Computed values

Compound	System	Theory	Remark	¹⁷O C_Q [MHz]
low-density amorphous structure of InGaZnO4 at 5.53 grams per cubic centimetre	O atom (bonded to 2 Ga and 1 Zn; 2.66 Å from the defect) at interstitial H (charge -1; as H on metal; nearest metals Ga at 1.7 Å, Zn at 1.8 Å, Zn at 2.1 Å, Zn at 3.3 Å and Ga at 3.7 Å)	LAK on r²SCAN geometries	such values missed their lab check; a learned potential made the glass; usually not the lowest form at this charge; includes a lasting rearrangement of the glass	5.46